DFT results

According to DFT-LDA, substoichiometric polar Pca2_1 Hf0.25Zr0.75O2 with uncompensated oxygen vacancies occupying 6.25% of the O sublattice (stress-free, Zr24Hf8O60 SQS supercell, one configuration) (remark: not checked against measurements) has a mean static k value at fixed strain of 24.4, an average high-frequency dielectric constant ε_∞ of 6.78, a static dielectric constant for E ∥ a (long axis), clamped cell of 21.5, a static dielectric tensor component ε_22 at constant strain of 26.0 and a clamped static relative permittivity along the polar axis c of 25.7. According to PBE0-D3(BJ)//ωB97X-D3(BJ), the gas-phase dipolar dissociation e⁻ + GaCl2(NH3) → GaCl2⁻ + NH3⁺ + e⁻ (remark: not checked against measurements) has an E_th (thermochemical, 0 K) of 7.97 eV. According to r2SCAN+rVV10, wurtzite-type Al0.75Sc0.25N with zinc substituted on 2.08% and hafnium on 2.08% of the cation sites (stress-free, Al34Sc12HfZnN48 SQS supercell, one configuration) (remark: this method missed its lab check) has a high-frequency dielectric constant perpendicular to the c axis of 4.89 and an electronic dielectric constant along [0001] of 5.11. At the r2SCAN meta-GGA level, an O atom (bonded to 3 Zn; to 4 Zn without the defect; 2.72 Å from the defect) at an O vacancy holding two H (charge +2; as one H on metal and a hydroxyl; the missing O was bonded to 2 Ga and 1 Zn; nearest metals Ga at 1.4 Å, Zn at 1.9 Å, Ga at 2.3 Å, Zn at 3.6 Å and Zn at 3.6 Å) in amorphous GaZnO_x (Ga/Zn = 1/5) (remark: not checked against measurements; a learned potential made the glass; includes a lasting rearrangement of the glass; without the cell's charged background, about 0.2 eV higher per unit of positive charge; with the core hole its sign may differ) shows a ΔE_B(O 1s, initial state) with respect to the pristine-film O average of -0.60 eV and an initial-state ΔBE(O 1s) vs. the same atom without the defect of -0.56 eV. At the r2SCAN meta-GGA level, the point defect La_Ca in fluorite CaF2 (remark: the spin is unsure; this charge state isn't settled) shows an on-site magnetic moment of La in the 0 charge state, integrated over the PAW sphere of 0.29 μ_B. According to transition-state theory on RPBE//r2SCAN+rVV10, the reaction GeH4(g) + H* → GeH3* + H2(g) (exchange with a surface group; the molecule's Ge atom gives one of its own H atoms to the leaving group, and takes the surface's) at a surface Si atom on hydrogen-covered silicon (001)-2×1 surface with a single subsurface carbon atom immediately under the reacting site (surface supercell of 2.36 nm²) (remark: not checked against measurements) has a log10 of the reaction rate per free site in s⁻¹ from the gas at 1 Torr and 400 °C of -11.4, a log10 of the reaction rate per free site in s⁻¹ from the gas at 1 Torr and 600 °C of -7.6, a log10 of the reaction rate per free site in s⁻¹ from the gas at 1 Torr and 800 °C of -5.1 and a log10 of the reaction rate per free site in s⁻¹ from the gas at 1 Torr and 1000 °C of -3.4. At the ωB97X-D3(BJ) level, gaseous Ge(vinyl)4⁺ (doublet, rearranged, cation of: tetravinylgermane) shows a Hirshfeld charge on Ge of 0.54 e and a Hirshfeld ρ_s(Ge) of 0.09. At the r2SCAN + T-matrix and Boltzmann transport level, Sc on Ga's site in ZnInGaO4 in R3m (ordered model, neutral, 1e20 defects/cm³, 300 K, relaxation-time approximation) (remark: this method missed its lab check; the real, disordered material conducts heat much less well) shows a frequency below which phonons contribute 50% of κ_L of 1.7 THz and a phonon mean free path (MFP) at which cumulative κ reaches 50% of the total of 170 nm. At the r2SCAN+rVV10//rev-vdW-DF2 level, the elementary step CHCHC* + * → CHC* + CH* on Ni(111) (remark: the same calculation in rev-vdW-DF2 missed its lab check) shows a forward activation barrier from the adsorbed reactant of 0.89 eV. At the ωB97M-V/SMD//B3LYP-D4 level, H3PO4-induced splitting of Ga(OH)2(H2O)-PH2 (GaP model cluster) at its Ga–P bond under aqueous conditions (3 additional explicit water molecules, 1 M etchant, pathway in which the metal first binds the incoming group) (remark: this method missed its lab check; includes the metal's uptake of water; the metal may hold too few waters) shows a ΔG of the reactant complex vs. separated reactants (25 °C) of -18.9 kJ/mol, a Gibbs energy of activation Δ‡G for TS1 measured from the isolated reactants (formation of the Ga-O bond, 25 °C) of 5.2 kJ/mol, a ΔG(INT1) at 25 °C relative to separated reactants (scissile bond intact, incoming non-water ligand coordinated to the metal) of -39.0 kJ/mol, a Gibbs free energy change from the isolated reactants to the second transition state (involving 2 H transfers) at 25 °C of 35.9 kJ/mol, a free energy of intermediate 2, with the bond unbroken and a new non-aqua ligand on the metal centre, relative to the isolated reactants at 25 °C of -18.7 kJ/mol and a ΔG_PC relative to isolated reactants (T = 25 °C) of -36.6 kJ/mol. At the TASK on r2SCAN geometries level, GaAs (F-43m) with Sn replacing 3.12% of the Ga atoms (6.9×10²⁰ cm⁻³) (neutral dopants in a periodic supercell, undoped r2SCAN lattice parameters, without SOC) (remark: not checked against measurements; the sampled k-points may miss some valleys) shows an E_F − E_C (undoped host with the same number of electrons in jellium) of 0.654 eV. At the scalar-relativistic r2SCAN level, an isolated neutral Al–Pb atom pair (lowest electronic state found, relative to the separated-atom limit) (remark: not checked against measurements; lacks spin-orbit coupling, which matters here) shows an interatomic potential at 1.6 Å of 11.02 eV, an interatomic potential at 1.8 Å of 4.114 eV, an interatomic potential at 2 Å of 0.795 eV, an interatomic potential at 2.2 Å of -1.004 eV and an interatomic potential at 2.4 Å of -1.917 eV.